DFT results

Compound & Symmetry & System & Theory & Remark & Result \\
\hline
InGa2Al2P5 (indium gallium aluminum phosphide) & #119 & -1.5% biaxial strain in the (001) plane & DFT (PBEsol) & doubtful & static dielectric constant κ 12 \\
Hf-Zn compound Hf5Zn & #123 & - & MACE-MPA-0 (machine-learned potential) & - & volume 21 A^3/atom \\
Nb-Co-Al compound Nb2CoAl4 & #8 & - & r2SCAN meta-GGA & - & net magnetization 0.2 μB per atom \\
AsIn6N3P2 & #25 & - & HSE06 hybrid DFT & - & density of electronic states g(E) within roughly 0.4 eV on either side of the Fermi level 0.126 states/eV per atom \\
Sr2CrTaO6 & P4/mcc & - & PET-OMat-S (machine-learned potential) & not the ground state & highest Γ-point phonon frequency of the simulation cell 848.5 1/cm; ΔE vs. I4/m order 30.18 meV/atom \\
CoNi3Si2 (cobalt nickel silicide) & #187 & - & PET-OMat-S (machine-learned potential) & - & lowest optical-branch frequency at the BZ center (negative for an imaginary mode) 83.32 1/cm \\
CrTiF5 (chromium titanium fluoride) & #71 & - & r2SCAN meta-GGA & - & formation energy per atom -3.2 eV per atom \\
GaAl3P2Sb2 & Amm2 & -2% uniaxial strain along [001] & HSE06 hybrid DFT & - & effective mass of electrons 0.20 mₑ \\
V-Pd compound VPd5 & #65 & -2.4% biaxial strain in the (100) plane & SOGGA & - & net magnetization 0.0 μB per atom \\
CrTa4NbB6 (chromium tantalum niobium boride) & #10 & - & HSE12s & - & volume 11 A^3/atom \\
Fe-Pd-Ga compound Fe2Pd8Ga & #12 & - & DFT (PBEsol) & - & calculated energy band gap 0.0 eV \\
Al3As2InP2 & #156 & - & DFT-LDA & - & directional harmonic mean hole mass ⟨1/m_h*⟩⁻¹ 0.300 mₑ \\
Ca2GeS3 & #15 & - & HSE06 hybrid DFT & - & calculated energy band gap 2.9 eV \\
HfZr2TiN2 & Amm2 & - & r2SCAN meta-GGA & - & formation energy per atom -1.4 eV per atom \\
Pd4InSn2Sb & Pmm2 & - & N12 & - & formation energy per atom -0.5 eV per atom \\
As4Ga4HgSe & #160 & - & r2SCAN-L & - & effective mass of electrons 0.03 mₑ \\